ωB97X-D3(BJ) gives the gas-phase reaction Si(CH3)3(OCH3) + cyclo[NHSiH2NHSiH2] → Si(CH3)3(NHSiH2NHSiH2OCH3) (second reactant: a molecular model of a silazane ring of two Si; surface modeled: silicon nitride) a Hirshfeld charge on the less positive Si at the reaction site in the product of 0.42 e and a Hirshfeld charge on the more positive Si at the reaction site in the product of 0.43 e.
ωB97X-D3(BJ) gives the gas-phase reaction Si(CH3)3(OCH3) + cyclo[OSiH2OSiH2OSiH2OSiH2] → Si(CH3)3(OSiH2OSiH2OSiH2OSiH2OCH3) (second reactant: a molecular model of a siloxane ring of four Si; surface modeled: silica) a Hirshfeld charge on the less positive Si at the reaction site in the product of 0.45 e and a Hirshfeld charge on the more positive Si at the reaction site in the product of 0.47 e.
ωB97X-D3(BJ) gives the gas-phase reaction Si(CH3)3(NHSi(CH3)3) + cyclo[OSiH2OSiH2OSiH2OSiH2] → Si(CH3)3(NHSiH2OSiH2OSiH2OSiH2OSi(CH3)3) (second reactant: a molecular model of a siloxane ring of four Si; surface modeled: silica) a Hirshfeld charge on the less positive Si at the reaction site in the product of 0.44 e and a Hirshfeld charge on the more positive Si at the reaction site in the product of 0.46 e.
ωB97X-D3(BJ) predicts that SiH2Cl2 + SiF2 → SiH2ClSiClF2 (insertion, gas phase) has a Hirshfeld charge on the less positive Si at the reaction site in the product of 0.27 e and a Hirshfeld charge on the more positive Si at the reaction site in the product of 0.41 e.